First-principles data

Formula, System, Theory, Remark, "ΔE_B(O 1s, initial state) with respect to the pristine-film O average [eV]", Initial-state O 1s core-level shift (CLS) from the same atom's binding energy in the pristine structure [eV]
"InGaZnO4 (amorphous, quench rate = 3 K/ps)", "O atom (bonded to 2 Ga and 1 Zn; 3.35 Å from the defect) at interstitial H (charge -1; as a hydroxyl; nearest metals Ga at 2.4 Å, In at 2.5 Å, Zn at 2.6 Å, In at 2.6 Å and Ga at 3.5 Å)", DFT (r2SCAN), "not checked against measurements; a learned potential made the glass; metals trap two of the electrons, and in HSE06 such forms are almost never as stable as charge +1; includes a lasting rearrangement of the glass; without the cell's charged background, about 0.2 eV higher per unit of positive charge; with the core hole its sign may differ", 0.50, 0.47